{"compound": "oxygen vacancy in amorphous InGaZnO4 (cooling rate 3 K/ps)", "system": "avg. over O sites with 1 O–In, 1 O–Ga and 2 O–Zn bonds", "method": "r2SCAN", "remark": "a learned potential made the glass; not checked against measurements", "ΔE relative to the O-site average, q = +2 [eV]": 0.12}
{"compound": "oxygen vacancy in amorphous In–Ga–Zn–O (In:Ga:Zn = 1:3:6)", "system": "avg. over O sites with 1 O–In, 1 O–Ga and 2 O–Zn bonds", "method": "r2SCAN", "remark": "a learned potential made the glass; not checked against measurements", "ΔE relative to the O-site average, q = +2 [eV]": -0.06}